DFT results

## Sn3Zn3SeTe5 [P2/m]
r2SCAN results
ρ_calc: 6.531 g/cm^3
average distance from each atom to its closest neighbor: 2.868 Å
unit-cell parameter a: 7.308 Å
length of lattice vector b: 4.279 Å
c lattice constant: 10.32 Å
conventional unit cell angle β: 91.69 °